{"compound": "AlN(10-10), with one F on each top Al and one H on each top N", "system": "etch step *AlF + *N + HF(g) + H2O(g) → *AlF-F + *N-H + H2O(g), where F is shared with Al (HF splitting its H-F bond over AlF and N, with H2O as the proton's relay), 0.93 nm² cell", "method": "r²SCAN+rVV10", "change in outward dipole moment per cell after the reaction step and removal of any gaseous product, relative to the surface before the step [e Å]": -0.08}